Calculated properties

Crystal, Case, Theory, Remark, E_TS − E(separated reactants) [eV], E_a from the adsorbed state [eV], ΔE_rxn (separated reactants → adsorbed products) [eV], "Reaction energy including product desorption, relative to the separated reactants [eV]"
amorphous SiO2 with 4.1×10¹⁴ OH/cm², "reaction O-[C5H15N2Si]* + HfCl4 → O-HfCl3* + [C5H15N2Si]Cl at a full inhibitor layer of tris(dimethylamino)(methyl)silane (bound by SiMe(NMe2)3 + H* → SiC5H15N2* + C2H7N; 1.4 per nm²), less one molecule per cell,, 1.45 nm² supercell", optB88-vdW//r²SCAN+rVV10, not checked against measurements; one patch of a glass that a learned potential made; the slab has a lower form, 0.37, 1.83, -0.53, 0.61